DFT results

r2SCAN gives rhombohedral ScAlN2 (No. 166) a density of 4.23 g/cm³, an energy above competing phases of 182 meV/atom and a cohesive energy of 6.02 eV/atom.